Computed values

compound; symmetry; method; m_e* [mₑ]
InGe2TaO8; I-4m2; DFT-r2SCAN; 0.38